DFT results

A tungsten substitutional on aluminum (W(Al)) in AlN (charge 0, spin 3/2, about Cs symmetry, nucleus: W with 4 N at 2.00 to 2.18 Å, part of the defect and with the most spin) was studied in PBEsol on HSE06 geometries (remark: transition-metal guests' couplings missed their lab check; the ground state is unsure; much of the isotropic part may be the PAW potential's error; the PAW potential made test molecules' isotropic parts too large; the orbital term is left out, and may be large; the isotropic part lacks core polarization), where its ¹⁸³W isotropic hyperfine coupling constant equals 9.39 MHz. Within r2SCAN, an interstitial palladium atom (Pd(i)) in rhombohedral LaAlO3 in #167 (minimum-energy geometry along the jump path) (remark: rough, as the host's stress is far from linear; depends on the cell's size; not checked against measurements) is found to have a trace of the relaxation volume tensor for q = +2, EF at the VBM of 21.4 Å3 and a defect relaxation volume in charge state +2 at EF = E_CBM of 19.5 Å3. Within ωB97X-D3(BJ), the gas-phase ligand exchange Ru(C2H5)Cp(CO)2 + Al(CH3)3 → Ru(C2H5)(CH3)(CO)2 + Al(CH3)2Cp is found to have a distance between the Ru and C atoms of the reacting bond in the first reactant of 2.25 Å, a BO_Mayer(Ru–C) of the reacting bond in reactant 1 of 1.82, a Hirshfeld charge of Ru in the first reactant of 0.33 e, a second reactant's reacting Al–C bond length of 1.96 Å, a Mayer bond order (MBO) of the reactive Al–C bond in the second reactant of 1.05 and a Hirshfeld charge on Al in the second reactant of 0.59 e. Within r2SCAN, an interstitial lithium atom adjacent to a nitrogen substitutional on oxygen (Li(i)–N(O)) in ZnO (charge 0, Cs symmetry, local vibrational mode: the 3rd highest of 6, mainly a stretch of Zn-N) (remark: its lab check passed, but had no case like this; may lie within the host's longitudinal optical band) is found to have a change in harmonic vibrational frequency on ¹⁵N labelling of the ¹⁴N atom of the defect of -15.2 cm⁻¹.